Calculated properties

crystal; symmetry; case; functional; remark; result
Si(111) capped by a monolayer of H, one on each topmost Si; -; etch step (*Si)SiCl3 + Cl(g) → *Si• + SiCl4(g) (Cl• breaking the last Si-Si back bond), 1.15 nm² surface cell; RPBE//r²SCAN+rVV10; not checked against measurements; E_des of the gaseous product -0.21 eV
single vacancy at the (311) surface of face-centered cubic iridium; -; surface reconstruction not considered; PBEsol + transition-state theory with r²SCAN vibrations; the same calculation in r2SCAN missed its lab check on pure metals' adatoms; "log10 of the defect diffusion coefficient in cm²/s at 300 °C perpendicular to [0-11] -19.4; log10 of the mass-transport surface diffusion coefficient multiplied by layer thickness (δD, cm³/s) at 100 °C, ⊥ [0-11] -46.1; log10 of the mass-transport surface diffusion coefficient multiplied by layer thickness (δD, cm³/s) at 300 °C, ⊥ [0-11] -32.9; log10 of the mass-transport surface diffusion coefficient multiplied by layer thickness (δD, cm³/s) at 400 °C, ⊥ [0-11] -29.3"
gaseous ZrOCl; -; name: chlorooxozirconium; binary-encounter-Bethe (BEB) theory on Hartree-Fock orbitals with an ωB97M-V threshold; "not checked against measurements; Hartree-Fock's electronic state may differ from DFT's"; "electron-impact TICS at 50 eV 8.75 Å²; electron-impact TICS at 70 eV 9.15 Å²; electron-impact TICS at 100 eV 8.88 Å²; electron-impact TICS at 200 eV 7.07 Å²; electron-impact TICS at 500 eV 4.17 Å²; electron-impact TICS at 1000 eV 2.54 Å²"
B2H6 on unpassivated C54-TiSi2(001); -; coverage 0.64 per nm², reacted: 1 of its B on 1 Ti, 1 of its B on 1 Si and 1 Ti, 3 of its H on 1 Ti, rearranged, and in the adsorbate 1 B-H bond opened; rev-vdW-DF2; "not checked against measurements; the thin slab distorts; the surface is metastable, as it has a lower form; other products may be lower"; energy of reactive adsorption from the gas phase, negative for exothermic adsorption -1.38 eV
interstitial B at the Σ3 (111)[1-10] symmetric tilt grain boundary in bcc Mo; -; one B atom per 0.17 nm² of boundary, pulled along its normal at 0 K with the lateral lattice held, 30-site bicrystal 4.5 Å across at its narrowest with boundaries 14 Å apart; RPBE; "not checked against measurements; usually a few % past an instability"; theoretical tensile strength (peak normal stress) 29.9 GPa
bare NiAl(110); -; Si atom (bonded to 2 H and 2 N, and to 2 Ni of the surface) of intact adsorbed SiH2(NMe2)2, coverage 1.08 per nm²; r²SCAN ΔSCF on r²SCAN+rVV10 geometries; not checked against measurements; "core-level Si 2p3/2 binding-energy shift (relative to Si bonded to 2 H and 2 N in gaseous SiH2(NMe2)2, after adding the adsorbate-free surface's work function) -0.54 eV; initial-state part of the Si 2p3/2 shift (relative to Si bonded to 2 H and 2 N in gaseous SiH2(NMe2)2, after adding the adsorbate-free surface's work function) 2.35 eV; final-state (screening) part of the Si 2p3/2 shift (relative to Si bonded to 2 H and 2 N in gaseous SiH2(NMe2)2, after adding the adsorbate-free surface's work function) -2.89 eV"
(010) 180° DW in polar Pca21-phase HfO2; -; with the tetragonal pattern reversed and the polar layers shifted by half a cell, at +1% biaxial strain across the polar axis; PBEsol; not checked against measurements; change of P across the DW, with O remaining inside its cation tetrahedron 102.0 μC/cm²
a-In–Ga–Zn–O with cation ratio In:Ga:Zn = 10:1:1; -; "O atom (bonded to 2 Ga and 1 Zn; 2.21 Å from the defect) at interstitial H (charge -1; as a hydroxyl; nearest metals Ga at 2.4 Å, In at 2.4 Å, Zn at 2.6 Å, In at 2.8 Å and In at 3.1 Å)"; r2SCAN; "such values missed their lab check; a learned potential made the glass; metals trap two of the electrons, and in HSE06 such forms are almost never as stable as charge +1; includes a lasting rearrangement of the glass"; "¹⁷O QCC (C_Q) 4.43 MHz; electric field gradient asymmetry parameter 0.27"
amorphous organosilicate dielectric (SiCOH) averaging 0.67 methyl groups per silicon atom (simulated as Si27C18O45H54); -; one HF molecule, one amorphous cell, at the diffusion path's bottleneck, nearest atom 1.94 Å from its center in the gas-free matrix, minimum penetrant–matrix distance H–O 2.08 Å; r²SCAN+rVV10; "not checked against measurements; the glass is a bond-switching model; one of the path's saddles is unconfirmed, so the barrier may be too low; a lower path may be missing"; "activation energy of permeability (peak of the lowest-barrier path across the glass, gas-phase reference) -0.21 eV; diffusion barrier (highest point on the lowest-barrier path through the glass, relative to the lowest-energy site) 0.36 eV; zero-point energy correction to the permeation barrier 0.04 eV"
CCHCHCC* → CHCC* + CHC* on Al/Co-terminated CoAl(110); -; -; rev-vdW-DF2; -; "transition-state C–C bond length for the bond being broken 2.17 angstrom; modulus of the imaginary harmonic frequency of the transition structure on a rigid slab 299 cm^-1; transition-state net Bader charge of the adsorbate -2.40 e; E_ZPE(TS) − E_ZPE(IS) -0.10 eV"
intermediate in the aqueous cleavage of the Si-O bond of Si(CH3)(OH)2-OSiH3 (a cluster model of a low-k organosilicate) by water (helped by NH3); -; "3 further explicit waters, etchant at 1 mol/L, associative path; at this point: adduct"; B3LYP-D4/C-PCM; -; length of the Si–O bond to the leaving group 1.861 angstrom
dissociative (e,2e) reaction of gas-phase C2H3 leading to neutral CH2C and the H⁺ ion; -; parent molecule: vinyl radical; CCSD(T)//ωB97X-D3(BJ); not checked against measurements; thermodynamic threshold (T = 0 K) 16.94 eV
gaseous Rh(CO)(PH3); -; name: carbonyl(phosphine)rhodium; CCSD(T)//ωB97X-D3(BJ); not checked against measurements; "vertical IE 7.35 eV; EA (vertical) 1.14 eV; AEA 1.49 eV; vertical photodetachment energy of the anion 1.99 eV"
H-precovered 4H-SiC(0001) surface with bilayer steps, bare only where the reaction needs open sites; -; reaction H(g) + CH3* → CH4(g) (abstraction by a radical) at a surface C atom at a step's edge, neighbouring C capped by H, 2.62 nm² simulation cell; r²SCAN+rVV10; -; zero-point vibrational energy (ZPVE) correction to the reaction energy between separated reactants and separated products 0.14 eV
monoclinic ZrO2; No. 14; Te atom occupying an O lattice site (TeO), O site with Zr coordination number 3 and average bond distance 2.09 Å, supercell moment 0 μB for charge 0, 1 μB for charge -1; HSE06; -; "trap level Et − Ev (−/0) 4.92 eV; trap depth Ec − Et (−/0) 0.37 eV"
GaAs; No. 216; As-site C at the (111) ESF, charge q = -1, vs. the same site in the bulk on the polar fault's lower-energy side; r²SCAN (VASP); "not checked against measurements; uncertain by about 0.005 eV from the potential step across the fault"; "site energy at 1.2 Å from the fault center toward the cation face (cubic stacking) 0.025 eV; site energy at 2.0 Å from the fault center toward the anion face (hexagonal stacking) 0.046 eV; relative energy of the site with local hexagonal stacking 4.5 Å from the fault midplane on the cation-face side 0.050 eV; E_site (cubic stacking, 5.3 Å from the fault midplane toward the anion face) 0.019 eV; E_site (cubic stacking, 8.6 Å from the fault midplane toward the anion face) -0.003 eV"
Ru2Al3; No. 139; off-center F on the Ru site; LAK + defect scattering theory; not checked against measurements; average residual resistivity per at.% over crystal directions, dilute limit 42.7 μΩ cm per at.%
gaseous TiF2; -; name: titanium difluoride; CCSD(T)//ωB97X-D3(BJ); -; vertical IE 8.08 eV
an extra In atom in amorphous Si4O5N2; -; charge +1, Fermi level at mid-gap, mean over cells' lowest sites; r2SCAN; "not checked against measurements; a learned potential made the glass"; "solution energy relative to bulk In 0.61 eV; solution energy (atomic In reference) -1.79 eV"
beta-Ga2O3; -; C atom occupying a Ga lattice site (CGa), tetrahedral Ga site, +1 charge state, off-center C; r2SCAN; -; C displacement from the ideal lattice site 0.56 angstrom
bare (100) face of W; -; one impact of a neutral 8 eV He atom, incidence along the surface normal, impact parameter 0.53 Å with respect to first-layer W and 1.73 Å with respect to W at 1.5 Å depth, surface temperature 0 K, depth counted downward from the top host atom; r²SCAN molecular dynamics; one trajectory, not a mean; "potential energy change ΔV at 20.3 fs along the trajectory 0.80 eV; potential energy change ΔV at 23.9 fs along the trajectory 0.46 eV; potential energy change ΔV at 27.4 fs along the trajectory 0.24 eV; potential energy change ΔV at 30.8 fs along the trajectory 0.15 eV; potential energy change ΔV at 34.2 fs along the trajectory 0.13 eV; potential energy change ΔV at 76.1 fs along the trajectory 0.33 eV"
gaseous pyrrolidine; -; "C atom (bonded to 2 H and 2 C; one of 2 alike), molecule in vacuo"; r²SCAN ΔSCF on r²SCAN+rVV10 geometries; -; "C 1s CEBE (vs. vacuum, calibrated to one measured line) 290.44 eV; EB(C 1s) − EB(C 1s of C bonded to 4 H in gas-phase CH4) -0.40 eV; initial-state contribution to the C 1s core-level shift relative to C bonded to 4 H in gas-phase CH4 0.40 eV; electronic relaxation part of the carbon 1s XPS shift, referenced to C attached to 4 H in CH4 vapour -0.80 eV"
orthorhombic (Pca2_1) Hf0.5Zr0.5O2(001) ferroelectric capacitor with W(110) electrodes at zero bias; -; 6 cation layers thick, ordered alloy, bcc W strained to match the film, abrupt interfaces, single domain, polarization referenced to cubic fluorite; TASK on r²SCAN+rVV10 geometries; "not checked against measurements; the film is so thin that its interfaces distort its middle"; through-thickness electric field in the film (positive along P, negative against it) 2.3 MV/cm
isolated slab with 5 metal-atom layers built from bulk ferroelectric Pca21 Hf0.5Zr0.5O2 in the (111) orientation; -; polar axis [001], Hf planes alternating with Zr planes, O → 2 Cl substitution at a coverage of 1 per 45 Å² on each surface; one-shot HSE06 on r²SCAN+rVV10 orbitals and geometries; "not checked against measurements; it may have no barrier to the lower form; only metastable"; ionisation energy minus that of the adsorbate-free film (taken from the bulk valence band edge, mean of both sides) 0.59 eV
amorphous Ga-Zn-O with Ga:Zn = 1:2; -; "O atom (neighbours Ga at 1.85 Å (which has 3 O), Ga at 1.86 Å (4 O), Ga at 1.94 Å (4 O); 1.86 Å from the defect) at an O vacancy (charge +1; the missing O was bonded to 3 Ga; nearest metals Ga at 1.6 Å, Ga at 1.9 Å, Ga at 2.4 Å, Zn at 3.5 Å and Zn at 3.7 Å)"; r2SCAN; "a learned potential made the glass; this form is never the stable one in HSE06"; "spin-up minus spin-down s-electron count in the atomic PAW sphere 0.008 electrons; α minus β p-electron population in the atom's PAW sphere 0.065 electrons"
Pt_4 on TiN(111) whose next N layer is fully replaced by NH; -; lowest-energy isomer identified, without surface reaction; r²SCAN+rVV10; "this method missed its lab check; rests on an intact structure that is metastable against reacting with the surface; an idealized termination"; "island binding energy per atom with respect to well-separated adatoms (> 0 if bound) 1.43 eV; single-atom removal energy, referenced to an isolated adatom on the surface 1.91 eV; E_form per atom (vs. bulk metal) 2.47 eV; cluster binding energy per atom with respect to atoms in vacuum (> 0 if bound) 3.64 eV; dissociation energy into adsorbed 2-atom and 2-atom clusters 2.50 eV"
the aqueous half-reaction [VO2Cl(H2O)3] + e⁻ ⇌ [VOCl(OH)2(H2O)]⁻ + H2O; -; -; ωB97M-V/C-PCM//B3LYP-D4 with no outer waters and a literature proton hydration energy; the same calculation in ωB97M-V/SMD missed its lab check; E⁰ vs. standard hydrogen electrode 1.02 V
PtAl; P213; Pt on Al's site; LAK + defect scattering theory; "not checked against measurements; only the initial slope, as a whole at.% may add far less; may not be converged with the cell's size; spin-orbit coupling would change it"; dρ_0/dc (c → 0) 66.5 μΩ cm per at.%
reaction Ni(CH2CHCH2)(Cp)* + H* → Ni(CH2CHCH2)* + CpH* on Ni/Si-terminated NiSi(111); -; -; rev-vdW-DF2; "this method missed its lab check; the path may rise further; the barrier may be far too high, as the path may not begin at the reactant's lowest pose; only an estimate, as no saddle converged"; barrier height from the separately adsorbed reactants 1.65 eV
inverse spinel Zn2SnO4; No. 91; Ag atom occupying a Sn lattice site (AgSn); HSE06; "less sure for a partly filled d or f shell; the host's gap may be too narrow"; "trap level Et − Ev (0/+) 0.99 eV; trap depth Ec − Et (0/+) 2.34 eV; trap level Et − Ev (−/0) 1.62 eV; trap depth Ec − Et (−/0) 1.72 eV; trap level Et − Ev (2−/−) 2.68 eV; trap depth Ec − Et (2−/−) 0.65 eV"
Nb2CS MAX phase; -; crystal structure from r2SCAN; PBEsol; -; mean Fermi velocity vF 5.64 ×10⁵ m/s
orthorhombic Hf0.5Zr0.5O2 sandwiched between W(001) electrodes with 6.0 additional O atoms/nm²; -; "W atom (bonded to 2 O at 2.13 to 2.17 Å, 1 Cl at 2.44 Å and 7 W at 2.62 to 3.27 Å; bonded to the added Cl; in the electrode's outer plane that the polarization points towards) at Cl on O's site (1.5 Å into the orthorhombic Hf0.5Zr0.5O2 from the electrode's outer plane that the polarization points towards) in a stack"; LAK ΔSCF on r²SCAN geometries; "atoms' shifts narrowly missed their lab check; one small model of the interface; the stack has a lower, rebuilt form; includes a wider rearrangement of the stack"; W 4f BE shift vs. the same atom without the defect -0.20 eV